First-principles data

We ran r2SCAN+rVV10 on a free-standing (100) film of 6 cation layers cut from polar orthorhombic (Pca21) ZrO2 (polar axis c, 1×2 cell, bare, doped with 1 La for Zr and 1 F for O per 51 Å² cell, dopants in the outermost cation layer) (remark: not checked against measurements; the doped film is only metastable) and found that its La substitution energy, hexagonal La2O3 and HF consumed and monoclinic ZrO2 and H2O produced is -2.431 eV per La and its change in E_vac(dopant side) − E_vac(far side) due to doping is -0.79 eV.

We ran LDA on r2SCAN+rVV10 geometries on a free-standing (001) film of 6 cation layers cut from antipolar orthorhombic (Pbca) HfO2 (indexed on a 10.0 × 5.2 × 5.0 Å cell, bare, doped with 2 La for Hf and 1 O vacancy per 52 Å² cell, dopants in the middle layers) (remark: not checked against measurements) and found that its solution energy (hexagonal La2O3 consumed, monoclinic HfO2 formed) is 0.509 eV per La and its absolute change in vacuum-level offset upon doping is 0.08 eV.

When a free-standing (110) film of 6 cation layers cut from rutile (P42/mnm) TiO2 (2×1 cell, bare, doped with 2 La for Ti and 1 O vacancy per 38 Å² cell, dopants in the second cation layer) is calculated with PBEsol on r2SCAN+rVV10 geometries (remark: not checked against measurements), the solution energy (taking up hexagonal La2O3 and giving off rutile TiO2) is 0.361 eV per La and the change in E_vac(dopant side) − E_vac(far side) due to doping is 0.06 eV.